{"formula": "low-cristobalite SiO2(101) carrying 4.9 single (Q³) SiOH groups per 100 Å²", "case": "reaction Y-O-H* + SiMe3(NMe2) → Y-O-SiMe3* + HNMe2 (next cycle's ligand exchange; following O-H* + YCp3 → O-Y(C5H5)2* + CpH and then O-Y(C5H5)2* + H2O → O-Y(C5H5)(OH)* + CpH and then O-Y(C5H5)(OH)* + H2O → O-Y(OH)2* + CpH; the grafted Y is bonded to three O and one OH of the surface), simulation cell of area 1.63 nm²", "xc": "HSE06-D3(BJ)//r²SCAN+rVV10", "remark": "not checked against measurements; a surface group had already gained or lost an atom, unlike in the equation; the reference surface relaxed to a lower form; the starting fragment isn't quite the equation's", "reactant adsorption energy (negative if bound) [eV]": -0.84, "reaction energy after byproduct desorption, relative to the separated reactants [eV]": -0.98, "final-state energy with the by-product desorbed, referenced to the isolated reactants (best site found) [eV]": -1.13, "energy change on going from infinitely separated reactants to surface-bound products, before any desorb [eV]": -1.32, "ΔE for desorption of the volatile product [eV]": 0.33}
{"formula": "clean h-La2O3(0001) surface", "case": "ordered monolayer of the alcohol C8H18O (R-OH → RO* + H*, R = octyl, H* on a surface anion)", "xc": "optB88-vdW on rev-vdW-DF2 geometries", "remark": "not checked against measurements; a small difference, which magnifies errors; at one density or more, includes a rearrangement of the surface", "ΔE per added molecule (2.99 → 3.74 molecules/nm², ΔE < 0 favorable) [eV]": -2.5, "ΔE per added molecule (3.74 → 4.99 molecules/nm², ΔE < 0 favorable) [eV]": -1.7}
{"formula": "MoC (molybdenum monocarbide)", "sg": "No. 187", "case": "W dissolved, chemical-potential range limited by precipitation of the pure elements or by vacancies forming spontaneously, without other compounds as competing phases", "xc": "r2SCAN", "remark": "this method missed its lab check", "Q (V_Mo mechanism, equilibrium, Mo-rich, from the most stable site) [eV]": 9.39, "equilibrium activation energy for diffusion by the Mo vacancy mechanism, relative to its most stable site (C-rich limit) [eV]": 8.96}
{"formula": "amorphous HfO2 surface with an initial OH density of 6.7 nm⁻², after uptake of 1.7 HF nm⁻²", "case": "reaction HF(g) → HF(surface, split or whole), cell area 1.20 nm²", "xc": "RPBE//r²SCAN+rVV10", "remark": "not checked against measurements; a rebuilt layer, which a real surface needn't reach; one patch of a glass that a learned potential made", "coverage-averaged reaction energy, 0.8 nm⁻² → this coverage [eV]": -1.87}
{"formula": "OH adsorbed on Rh(211) precovered with 1.7 acac per nm²", "case": "1.78 nm² cell, acac: acetylacetonate", "xc": "rev-vdW-DF2", "d_min(O–Rh), adsorbate O to surface Rh [Å]": 2.05, "O–H bond length in the adsorbate [Å]": 0.99}
{"formula": "zinc-blende gallium arsenide", "case": "vacancy–Ga defect pair (VAs–GaAs), energetically preferred configuration in each charge state", "xc": "DD-r²SCAN", "lowest eigenvalue of the elastic dipole tensor in charge state -1, with the Fermi level at the VBM (positive for lattice expansion) [eV]": -9.4, "middle eigenvalue of the elastic dipole tensor, charge state -1, E_F at the valence band maximum (positive for lattice expansion) [eV]": -0.8, "highest elastic dipole principal value for the defect with charge -1, Fermi level at the top of the valence band (expansion positive) [eV]": 2.8}
{"formula": "zinc-blende boron nitride", "case": "B self-interstitial (B(i)), spin magnetic moments of 1 and 0 μB in charge states +2 and +1, respectively", "xc": "DD-r²SCAN", "remark": "one charge is never the lowest (negative U); such values missed their lab check", "vertical photoluminescence energy for electron capture at charge +2 [eV]": 2.19, "optical ionization energy (vertical) for electron detrapping from charge +1 [eV]": 6.33, "E_em^vert (h⁺ capture, initial q = +1) [eV]": 0.35, "vertical photoionization energy for hole emission from charge state +2 [eV]": 4.49}
{"formula": "amorphous In-Ga-Zn oxide (In:Ga:Zn = 2:1:1)", "case": "In atom (with a share of the trapped electrons; neighbours O at 2.12, 2.16, 2.29 and 2.34 Å; nearest metal In at 3.02 Å; 2.07 Å from the defect) at an O vacancy holding one H (charge -1; as H on metal; the missing O was bonded to 2 In and 1 Ga; nearest metals In at 2.0 Å, In at 2.1 Å, Ga at 2.1 Å, Zn at 2.7 Å and Zn at 3.2 Å)", "xc": "r2SCAN", "remark": "such values missed their lab check, which had only other elements; a learned potential made the glass; it may ionize in a larger cell; metals trap two of the electrons, and in HSE06 such forms are almost never as stable as charge +1", "¹¹⁵In NMR quadrupolar coupling parameter C_Q [MHz]": 245, "quadrupolar asymmetry": 0.41}
{"formula": "SiH2I2* → SiHI2* + H* on CsCl-type RuSi(110), Ru/Si termination, 2.1 C(CH2)3 per nm² precoverage", "case": "0.97 nm² cell, tmm: trimethylenemethane", "xc": "rev-vdW-DF2", "remark": "the surface itself rearranges; the layer rearranges into a higher form than its reference, and a lower one may exist; the barrier may be too low, as DFT didn't follow the whole path", "breaking Si-H bond distance at the TS [Å]": 2.75, "imaginary frequency of the transition state (magnitude, rigid slab) [cm^-1]": 181, "net Bader charge of the adsorbate at the transition state [e]": -0.39, "ΔZPE‡ (forward) [eV]": -0.04}
{"formula": "amorphous In-Zn-O with In:Zn = 1:3", "case": "O atom (bonded to 4 Zn; 2.97 Å from the defect) at an O vacancy (charge 0; the missing O was bonded to 4 Zn; nearest metals Zn at 1.2 Å, Zn at 1.5 Å, Zn at 2.6 Å, Zn at 3.0 Å and Zn at 3.0 Å)", "xc": "LAK on r²SCAN geometries", "remark": "such values missed their lab check; a learned potential made the glass; it may ionize in a larger cell; includes a lasting rearrangement of the glass", "¹⁷O NMR quadrupolar coupling parameter C_Q [MHz]": -2.28}
{"formula": "bilayer of a-HfO2 on top of a-SiO2", "case": "O atom (bonded to 1 Si at 1.62 Å and 1 Hf at 1.96 Å with an angle of 141°; 3.8 Å from the defect's centre; 0.7 Å into the amorphous SiO2 from the interface) at interstitial O (charge -2; 1.1 Å into the amorphous HfO2 from the interface) in a stack", "xc": "r²SCAN ΔSCF on HSE06 geometries", "remark": "atoms' shifts narrowly missed their lab check; one small model of the interface; includes this model's interface dipole", "O 1s BE shift (reference: mean peak position inside the amorphous HfO2, defect absent) [eV]": 0.20}
{"formula": "WC-type tantalum nitride", "case": "diffusion of the Co(Ta)-v(Ta) complex, path: the lowest for long-range travel within one plane", "xc": "r2SCAN", "remark": "a rival form or path lies close; not checked against measurements", "migration volume (positive if pressure raises the barrier) [Å³]": 3.8, "strain derivative of the migration barrier for biaxial strain in the (001) plane (tensile positive) [meV/%]": -186, "minimum strain derivative of the migration barrier over orientations, uniaxial stress along [100] (tensile strain positive) [meV/%]": -118, "largest (most positive) strain coefficient of the migration energy among orientations, under uniaxial tension along [100] [meV/%]": 37}
{"formula": "amorphous In-Ga-O with In:Ga = 2:1", "case": "O atom (bonded to 3 In and 1 Ga; 3.81 Å from the defect) at interstitial H (charge -1; as a hydroxyl; nearest metals In at 2.5 Å, Ga at 2.7 Å, In at 2.8 Å, In at 2.8 Å and Ga at 2.9 Å)", "xc": "r2SCAN", "remark": "such values missed their lab check; a learned potential made the glass; it may ionize in a larger cell; metals trap two of the electrons, and in HSE06 such forms are almost never as stable as charge +1; includes a lasting rearrangement of the glass", "¹⁷O NMR quadrupolar coupling parameter C_Q [MHz]": 2.08, "quadrupolar asymmetry": 0.84}
{"formula": "amorphous In-Zn-O with In:Zn = 2:1", "case": "O atom (bonded to 3 In and 1 Zn; 2.82 Å from the defect) at an O vacancy holding one H (charge -1; as H on metal; the missing O was bonded to 3 In; nearest metals In at 1.9 Å, In at 2.0 Å, In at 2.7 Å, Zn at 3.0 Å and Zn at 3.1 Å)", "xc": "r2SCAN", "remark": "such values missed their lab check; a learned potential made the glass; it may ionize in a larger cell; metals trap two of the electrons, and in HSE06 such forms are almost never as stable as charge +1", "¹⁷O NMR quadrupolar coupling parameter C_Q [MHz]": 2.16, "quadrupolar asymmetry": 0.54}
{"formula": "transition state of the gas-phase reaction MoH2Cp2 + Si(OCH3)(OSiH3)3 → MoH(OSi(OSiH3)3)Cp2 + CH4", "case": "singlet path, step 2 of 2; second reactant: a molecular model of a methoxy group; surface modeled: silica", "xc": "ωB97X-D3(BJ)", "magnitude of the imaginary vibrational frequency [cm^-1]": 174, "molybdenum–carbon interatomic distance for the additional bond joining the reactants [Å]": 2.95, "Mayer bond order of the additional Mo–C bond between the two reactants": 0.23, "overall charge on the first reactant's atoms by Hirshfeld (stockholder) partitioning [e]": 0.72}
{"formula": "GaAs (110) surface, otherwise clean", "case": "reaction CH3* + H* → CH4(g) (recombinative desorption) at two bonded surface atoms (Ga-CH3 and Sb-H), surface supercell of 1.35 nm²", "xc": "r²SCAN+rVV10", "Bader charge of the reacting Sb atom at the transition state [e]": -0.22, "Bader charge of the reacting Ga atom at the transition state [e]": 0.82, "Bader charge of the reacting H atom at the transition state [e]": -0.09, "Bader charge of the reacting C atom at the transition state [e]": -0.38}
{"formula": "amorphous In-Zn oxide (In:Zn = 1:2)", "case": "O atom (bonded to 1 In and 3 Zn; 3.69 Å from the defect) at interstitial H (charge -1; as a hydroxyl; nearest metals Zn at 2.7 Å, In at 2.7 Å, Zn at 2.8 Å, Zn at 3.1 Å and Zn at 3.1 Å)", "xc": "r2SCAN", "remark": "not checked against measurements; a learned potential made the glass; it may ionize in a larger cell; metals trap two of the electrons, and in HSE06 such forms are almost never as stable as charge +1; includes a lasting rearrangement of the glass; without the cell's charged background, about 0.2 eV higher per unit of positive charge; with the core hole its sign may differ", "initial-state ΔBE(O 1s) vs. the O mean in the defect-free film [eV]": -0.22, "initial-state chemical shift of the O 1s XPS binding energy from the same atom's defect-free value [eV]": 0.31}
{"formula": "host O atom near the interface of HfO2 on Si(001)", "case": "0.1 Å into the amorphous HfO2 from interface 2, the lower (001) face of Si against HfO2, total charge +1, reaction: H in a bond of the channel → H on the interface's O", "xc": "r2SCAN", "remark": "one path at one site in one model; an end point may not be fully relaxed; more than one step, with one saddle converged; not checked against measurements", "E_TS − E_IS [eV]": 1.50}
{"formula": "initially bare monoclinic WO3 (001) surface after exchanging 2.8 O nm⁻² for 2 F apiece", "case": "removal of one surface atom as WO2F2(g), cell area 1.08 nm²", "xc": "RPBE//r²SCAN+rVV10", "remark": "not checked against measurements; an upper bound", "minimum removal energy over the sites sampled, any ligands coming from the surface [eV]": 0.65}
{"formula": "HfZrO4", "sg": "Pc", "case": "F on O's site next to interstitial H, on the O site with 1 Hf + 2 Zr neighbours at a mean 2.11 Å, net spin 1 μB at charge -1 and 0 μB at charge -2", "xc": "DD-r²SCAN", "remark": "one charge is never the lowest (negative U); one vibration describes it poorly; from an extrapolated curve; such barriers missed their lab check, and real ones can be far lower", "Marcus barrier for conduction-band electron capture by the -1 charge state [eV]": 0.12}
{"formula": "tetragonal PbTiO3", "sg": "P4mm", "case": "Bi on Ti's site, in the growth that favours it most, with chemical potentials relative to the elements of -1.58 eV for Bi and -8.05 eV for Ti", "xc": "r²SCAN with HSE06 band edges", "remark": "not converged with the cell's size; not checked against measurements", "ΔE_f(q = +1) with the Fermi energy at the VBM [eV]": 0.78, "ΔE_f(q = -1) with the Fermi energy at the VBM [eV]": 2.47, "energy of defect formation with the Fermi level at the gap centre [eV]": 0.94}
{"formula": "Si(111)-(2×2) in the adatom/rest-atom reconstruction, adsorbate-free", "case": "etch step SF6(g) → 2 F (each on 1 Si) + SF4 (near the surface, with no covalent bond to it), with the surface's Si-Si parted (SF6 breaking its S-F bond), cell area 1.54 nm²", "xc": "RPBE//r²SCAN+rVV10", "remark": "not checked against measurements", "reaction barrier with respect to the adsorbed reactant [eV]": 0.21, "TS energy relative to separated reactants [eV]": 0.34, "reverse barrier [eV]": 4.44, "effective barrier, defined as the largest rise from any state to a later state [eV]": 0.34}
{"formula": "Zn-for-Ir substitution in amorphous Ir45Ta55", "case": "sample mean, one value per site", "xc": "PBEsol on r²SCAN geometries", "remark": "the same calculation in r2SCAN missed its lab check; a learned potential made the glass; only 2 sites gave a value; sites were chosen for an easy hop of the host's atom", "relative activation energy for vacancy hopping vs Ir (barrier difference less binding) [eV]": -0.11}
{"formula": "grain boundary diffusion of Cu along the Σ7 (321)[-111] symmetric tilt boundary in fcc Ir", "xc": "RPBE", "remark": "the same calculation in r2SCAN missed its lab check", "activation energy for migration of the Cu–vacancy pair on Ir sites along [-111] [eV]": 1.25, "activation energy for migration of the Cu–vacancy pair on Ir sites along [1-45] [eV]": 1.32, "copper interstitial or interstitialcy migration barrier in the [-111] direction [eV]": 2.25, "copper interstitial or interstitialcy migration barrier in the [1-45] direction [eV]": 2.67}
{"formula": "amorphous In-Ga oxide (In:Ga = 1:5)", "case": "O atom (bonded to 1 In and 2 Ga; 2.95 Å from the defect) at an O vacancy (charge +2; the missing O was bonded to 4 Ga; nearest metals Ga at 2.1 Å, Ga at 2.3 Å, Ga at 2.4 Å, Ga at 2.7 Å and Ga at 3.1 Å)", "xc": "r2SCAN", "remark": "such values missed their lab check; a learned potential made the glass; includes a lasting rearrangement of the glass", "¹⁷O NMR quadrupolar coupling parameter C_Q [MHz]": 6.84, "quadrupolar asymmetry": 0.49}
{"formula": "rutile TiO2", "sg": "P42/mnm", "case": "Al on Ti's site next to F on O's site, charge +1, spin 1/2, about C1 symmetry, nucleus: O with 2 Ti at 1.90 to 1.99 Å and 1 Al at 1.92 Å, 2.67 Å from the atom with the most spin", "xc": "PBEsol on HSE06 geometries", "remark": "the sign means little, as η is near 1", "C_Q(¹⁷O) [MHz]": 1.16}
{"formula": "Ti-doped m-Hf0.75Zr0.25O2 (P21/c), 6.25 cat% Ti", "case": "zero stress, one Hf23Zr7Ti2O64 special quasirandom structure (SQS)", "xc": "r²SCAN+rVV10", "average QTAIM atomic charge of Ti [e]": 2.35, "average QTAIM atomic charge of Hf [e]": 2.72, "average QTAIM atomic charge of Zr [e]": 2.68, "average QTAIM atomic charge of O [e]": -1.34}
{"formula": "organosilicate glass (SiCOH) in porous form (methyl:Si = 2:3, cell formula Si27C18O45H54)", "case": "reaction Si-CH3 + CH3OH → Si-OCH3 + CH4 of one molecule with one Si-CH3 bond, arithmetic mean across 3 typical bonds", "xc": "r²SCAN on r²SCAN+rVV10 geometries", "remark": "the same calculation in r2SCAN+rVV10 missed its lab check on reaction energies; the glass is a bond-switching model", "reaction energy (relative to the gas-phase molecule and pristine glass, by-product in the gas phase, negative if exothermic) [eV]": -1.18}
{"formula": "cubic Y2O3", "sg": "Ia-3", "case": "Al on Y's site next to Hf on Y's site, charge 0, C1 symmetry, local vibrational mode: the 2nd highest of 2 found about its light atoms, mainly a stretch of O-Al", "xc": "HSE06 at r²SCAN's lattice", "remark": "its lab check passed, but had no case like this", "harmonic frequency ω [cm^-1]": 667}
{"formula": "surface reaction Zr(C2H5)Cl3* → Zr(C2H4)Cl3* + H* on aluminum-terminated D023-ZrAl3(110)", "xc": "RPBE//rev-vdW-DF2", "remark": "this method puts whole depositions too far uphill", "energy change of the surface reaction, each species adsorbed on its own [eV]": 0.05}
{"formula": "aqueous [Ge(C9H6NO)(OH)3]", "case": "trigonal bipyramidal, singlet, ligand bound by 1 phenolic O and 1 ring N; ligand, in any protonation state: 8-hydroxyquinolinate", "xc": "ωB97M-V/SMD//B3LYP-D4 with no outer waters", "orbital energy of the HOMO [eV]": -8.416, "E(LUMO) (may correspond to a diffuse state) [eV]": -0.178, "implicit-solvent free energy of solvation [kJ mol⁻¹]": -84.5, "dipole moment μ [D]": 6.61}
{"formula": "wurtzite GaN", "sg": "P63mc", "case": "Mn on Ga's site next to a vacancy of N, net spin 3 μB at charge +2 and 4 μB at charge +1", "xc": "HSE06", "remark": "such values missed their lab check", "reorganisation energy λ for q = +2, starting at the q = +1 equilibrium geometry [eV]": 0.65, "mean number of phonons emitted (Huang–Rhys factor) on relaxing in charge state +2 from the charge +1 geometry": 16, "effective mode energy in charge state +2, one-dimensional +2/+1 configuration coordinate [meV]": 34, "reorganisation energy λ for q = +1, starting at the q = +2 equilibrium geometry [eV]": 0.76, "mean number of phonons emitted (Huang–Rhys factor) on relaxing in charge state +1 from the charge +2 geometry": 19, "effective mode energy in charge state +1, one-dimensional +2/+1 configuration coordinate [meV]": 35}